Simulation summary

r2SCAN+SOC predicts that CuAg4Li [Amm2, #38] (remark: doubtful: it includes the strain energy of another functional's geometry) has an energy relative to the composition-weighted average of Ag5Cu and Li5Cu in their Amm2 forms of -57.45 meV atom⁻¹.